DFT results

Cs2MgPbSe4 (I-42m, #121) by HSE06 → lattice constant a 8.780 Å, unit cell dimension c 7.169 Å, density 4.887 g/cm^3, average nearest-neighbour interatomic distance 2.874 Å, average bond length from Se to its 2 closest atoms 2.642 Å